First-principles data

Formula & Space group & Case & Method & Remark & Result \\
\hline
Ru6Pt6CuNi3 & Fmm2 & - & PBEsol & - & electronic density of states near the Fermi level (within about 0.4 eV) 1.318 states/eV per atom \\
TiCoNi2 & P4/mmm & - & SevenNet-0 (machine-learned potential) & without LO-TO splitting & highest-frequency Γ mode without LO–TO splitting 264 cm⁻¹ \\
CuGeP$_{2}$ & I$\bar{4}$2d & - & HSE06 & - & calculated E$_{gap}$ 0.00 eV \\
Ta2FeZn & P4/mmm & - & r2SCAN & - & elastic stiffness c13 146.4 GPa; elastic stiffness c33 248.4 GPa; elastic stiffness c44 103.5 GPa; ν$_{H}$ 0.315; longitudinal sound speed in the polycrystalline material 4.761 km s⁻¹; polycrystalline transverse sound velocity 2.474 km s⁻¹ \\
Cd$_{3}$Pb$_{4}$S$_{3}$Se$_{4}$ & R3m & same cell size and shape as Mg$_{3}$Pb$_{4}$S$_{3}$Se$_{4}$ & HSE06 & - & calculated lowest direct bandgap 1.198 eV \\
KAg2PSe4 & I222 & on the lattice of KAu2PSe4 & MGGAC & - & average electron effective mass 0.91 m_e \\
Ti$_{2}$Si & Cmcm & same cell size and shape as Ti$_{2}$Ga & r2SCAN & - & mean nearest-neighbour distance 2.713 angstrom; mean distance between the silicon site and the 12 closest atoms 2.843 angstrom \\
BaTiS4 & C2/c & - & MACE-MPA-0 (machine-learned potential) & without LO-TO splitting & highest-frequency Γ mode without LO–TO splitting 470 cm⁻¹ \\
BaAg$_{2}$SiSe$_{2}$Te$_{2}$ & Fmm2 & - & SOGGA & - & E$_{form}$ -0.59 eV/atom \\
Y4CoNi3Ga8 & Cm & - & HSE06 & - & cell volume per atom 17.2 Å3/atom \\
Na$_{2}$ScSbTe$_{4}$ & P2/m & - & r2SCAN & - & calculated E$_{gap}$ 1.22 eV \\
Ag3CuY4Te8 & P-4 & on the lattice of Ag3CuIn4Te8 & B1WC & - & calculated lowest direct bandgap 2.418 eV \\